Computed values

Task: estimate the MACE-MPA-0 (machine-learned potential) result for hexagonal KNaS (P6_3/mmc, hexagonal).
Answer: ΔE_f -1.04 eV atom⁻¹

Task: estimate the PBEsol result for rhombohedral CsGaC2S6 (R-3, rhombohedral).
Answer: ΔE_f -0.17 eV atom⁻¹

Q: What does HSE06 give for BaSrYAsO6 (F-43m)?
A: The ΔE_f is -2.72 eV atom⁻¹.

Q: What does PET-OMAD-S+D3(BJ) (machine-learned potential) give for In2P2S2Te3Se3 (P1) (remark: doubtful: it relaxed to a cell whose proportions differ from the given one's by over 8%)?
A: The ΔE_f is -0.15 eV atom⁻¹.

Q: What does r²SCAN+SOC give for orthorhombic Hf2AlN (Immm, orthorhombic)?
A: The ΔE_f is -0.78 eV atom⁻¹.

Task: estimate the LDA result for hexagonal Ta3AlB8 (P6/mmm, hexagonal).
Answer: ΔE_f -0.55 eV atom⁻¹

Q: What does PBEsol give for orthorhombic CaPtH4 (Immm, orthorhombic)?
A: The ΔE_f is -0.53 eV atom⁻¹.

Task: estimate the HSE06 result for AuIn (P63/mmc).
Answer: ΔE_f -0.24 eV atom⁻¹
When AuIn (phase not stated) is measured, the formation enthalpy is -10.8 kcal/mol (298.15 K).

Task: estimate the rev-vdW-DF2 result for cubic Sr2ScNbO6 (Fm-3m, cubic) (remark: doubtful: it includes the strain energy of another functional's geometry).
Answer: ΔE_f -3.37 eV atom⁻¹

Task: estimate the PBEsol result for cubic BaSrCaFeSe6 (F-43m, cubic).
Answer: ΔE_f -1.04 eV atom⁻¹

Task: estimate the r²SCAN+SOC result for monoclinic VTaC (P2_1/m, monoclinic).
Answer: ΔE_f -0.61 eV atom⁻¹

Task: estimate the r²SCAN+rVV10 result for tetragonal MoWS6 (P4cc, tetragonal) (remark: doubtful: it includes the strain energy of another functional's geometry).
Answer: ΔE_f -0.46 eV atom⁻¹

Q: What does RPA@r²SCAN give for tetragonal Mg2NF (I4_1/amd, tetragonal)?
A: The ΔE_f is -2.01 eV atom⁻¹.

Q: What does LDA give for Zr2PtPdSi2 (P-6m2) (remark: doubtful: it includes the strain energy of another functional's geometry)?
A: The ΔE_f is -0.95 eV atom⁻¹.

Task: estimate the r²SCAN-L result for trigonal BaMgPd2Zn2 (P-3m1, trigonal).
Answer: ΔE_f -0.53 eV atom⁻¹

Task: estimate the MS-B86bl result for rhombohedral CsNS3 (R3m, rhombohedral) (remark: doubtful: it includes the strain energy of another functional's geometry).
Answer: ΔE_f 0.05 eV atom⁻¹